Within r2SCAN+rVV10 with PBEsol's Born charges and ε∞, the 8-formula-unit BaTiO$_3$ perovskite supercell with 6 Zr substituted for Ti (one quasi-random cell, stress-free, space group P4mm, pseudocubic axes a ≤ b ≤ c, single domain at 0 K and fixed strain) (remark: this method missed its lab check; the cell is polar, so this may be a frozen ferroelectric's response; its symmetry isn't settled) is found to have a lowest principal static permittivity of 40.7, a middle principal static permittivity of 108 and a highest principal static permittivity of 108.
perovskite SrTiO3 with 3 Ba for Sr in 4 formula units (lowest arrangement found, (111) film at 0% biaxial strain, space group Pm, pseudocubic axes a ≤ b ≤ c, single domain at 0 K and fixed strain) was studied in DFT-PBEsol (remark: the same calculation in r2SCAN+rVV10 missed its lab check; for one orientation of the dopants; the cell is polar, so this may be a frozen ferroelectric's response; omits the quantum motion that keeps real SrTiO3 non-polar), where its lowest principal static permittivity equals 44.6, its middle principal static permittivity equals 85.3 and its highest principal static permittivity equals 107.